First-principles data

Compound, Space group, Functional, Remark, Magnetic moment per atom [μB/atom]
Ti₃V₃Si₂B, P-62m, DFT (r2SCAN), the magnetic order is undecided, 0.00